Computed values

DFT (r2SCAN) predicts that CsLi$_2$O$_3$H$_3$ (P2$_1$/m, No. 11) has a u$_{rms}$(O) along a at 298 K of 0.141 angstrom, a square root of the b-axis mean-square displacement of O at 298 K of 0.120 angstrom, a 298 K rms displacement ⟨u_c²⟩^(1/2) of oxygen atoms of 0.148 angstrom, a u$_{rms}$(H) along a at 298 K of 0.175 angstrom, a square root of the b-axis mean-square displacement of H at 298 K of 0.199 angstrom and a 298 K rms displacement ⟨u_c²⟩^(1/2) of hydrogen atoms of 0.181 angstrom.

DFT (r2SCAN) predicts that CaMn2PN (Cmcm) has a u$_{rms}$(P) along a at 298 K of 0.071 angstrom, a square root of the b-axis mean-square displacement of P at 298 K of 0.079 angstrom, a 298 K rms displacement ⟨u_c²⟩^(1/2) of phosphorus atoms of 0.072 angstrom, a u$_{rms}$(N) along a at 298 K of 0.087 angstrom, a square root of the b-axis mean-square displacement of N at 298 K of 0.071 angstrom and a 298 K rms displacement ⟨u_c²⟩^(1/2) of nitrogen atoms of 0.080 angstrom.

r2SCAN+U predicts that SrFe3O(PO4)3 (P21/m) has a u$_{rms}$(P) along a at 298 K of 0.085 angstrom, a square root of the b-axis mean-square displacement of P at 298 K of 0.065 angstrom, a 298 K rms displacement ⟨u_c²⟩^(1/2) of phosphorus atoms of 0.069 angstrom, a u$_{rms}$(O) along a at 298 K of 0.109 angstrom, a square root of the b-axis mean-square displacement of O at 298 K of 0.096 angstrom and a 298 K rms displacement ⟨u_c²⟩^(1/2) of oxygen atoms of 0.096 angstrom.

r2SCAN+U gives Ti$_2$CaO$_4$ (Cmcm, No. 63) a u$_{rms}$(Ca) along a at 298 K of 0.061 angstrom, a square root of the b-axis mean-square displacement of Ca at 298 K of 0.073 angstrom, a 298 K rms displacement ⟨u_c²⟩^(1/2) of calcium atoms of 0.079 angstrom, a u$_{rms}$(Ti) along a at 298 K of 0.062 angstrom, a square root of the b-axis mean-square displacement of Ti at 298 K of 0.059 angstrom and a 298 K rms displacement ⟨u_c²⟩^(1/2) of titanium atoms of 0.061 angstrom.